Cd3Zn3S4Te2 (space group Cm), neutral Zn-on-Cd antisite (site 3 of 3), 36-atom cell, from the pure elements
functional: WC
remark: doubtful: it includes the strain energy of another functional's geometry
formation energy E_f: -0.07 eV

Ni2YZn3 (space group P6/mmm, #191), neutral zinc-on-yttrium antisite, 36-atom cell, from the pure elements
functional: HSE06 hybrid DFT
remark: doubtful: it includes the strain energy of another functional's geometry
formation energy E_f: 2.53 eV

Pt2ScZn (space group I4/mmm, #139), neutral vacancy on the zinc sublattice, 32-atom cell, from the pure elements
functional: r2SCAN meta-GGA
formation energy E_f: 1.36 eV

S2Se4TiZr2 (space group P3m1, #156), neutral zirconium-on-selenium antisite (site 2 of 4), 36-atom cell, from the pure elements
functional: PET-MAD-S 1.6+D3(BJ) (machine-learned potential)
remark: doubtful: a label or description may not fit the structure that was computed
formation energy E_f: 2.20 eV

BaIrZr (space group P4/nmm, #129), neutral zirconium self-interstitial, 24-atom cell, from the pure elements
functional: DFT (PBEsol)
formation energy E_f: 2.36 eV

Ba5Sr4 (space group I4/mmm, #139), neutral strontium self-interstitial, 27-atom cell, Ba-rich
functional: HSE06 hybrid DFT
remark: doubtful: it includes the strain energy of another functional's geometry
formation energy E_f: 2.07 eV

Al3Ga2InP6 (space group P-4m2, #115), neutral gallium self-interstitial, 24-atom cell, from the pure elements
functional: PET-OMat-S (machine-learned potential)
formation energy E_f: 2.90 eV

Pd12InSb3 (space group P4/mmm), neutral In-on-Pd antisite (site 3 of 5), 32-atom cell, from the pure elements
functional: DFT (PBEsol)
formation energy E_f: 1.41 eV

Nb6NiAu (space group Pm-3), neutral Au vacancy, 32-atom cell, from the pure elements
functional: vdW-DF-cx
remark: doubtful: it includes the strain energy of another functional's geometry
formation energy E_f: 3.64 eV

Bi3Se3O (space group P63/m), neutral Bi-on-Se antisite, 28-atom cell, from the pure elements
functional: r2SCAN+SOC
remark: doubtful: it includes the strain energy of another functional's geometry
formation energy E_f: 1.13 eV

TiNb3Co8 (space group P3m1), neutral Nb vacancy (next to 12 Co and 4 Nb), 36-atom cell, from the pure elements
functional: PET-OMat-S (machine-learned potential)
formation energy E_f: 2.17 eV

Al6As3GaP4 (space group R3m, #160), neutral aluminum-on-arsenic antisite (site 1 of 3), 42-atom cell, from the pure elements
functional: r2SCAN+D3(BJ)
remark: doubtful: it includes the strain energy of another functional's geometry
formation energy E_f: 4.26 eV

Heusler Au2InZr (space group Fm-3m, #225), neutral oxygen at an interstitial site, 32-atom cell, from the pure elements
functional: r2SCAN+D3(BJ)-ATM
formation energy E_f: -1.18 eV

Co2NiCuAl4 (space group Amm2), neutral Cu-on-Ni antisite, 32-atom cell, from the pure elements
functional: r2SCAN+rVV10
remark: doubtful: it includes the strain energy of another functional's geometry
formation energy E_f: 0.82 eV

Cs2LiO4P (space group Cmc21, #36), neutral vacancy on the cesium sublattice (7-fold site), 32-atom cell, from the pure elements
functional: PBEsol+D3(BJ)
remark: doubtful: it includes the strain energy of another functional's geometry
formation energy E_f: 5.21 eV

AgCuHf2 (space group P4mm, #99), neutral vacancy on the hafnium sublattice (next to 4 Ag, 2 Cu and 8 Hf), 32-atom cell, from the pure elements
functional: SevenNet-l3i5 (machine-learned potential)
formation energy E_f: 2.13 eV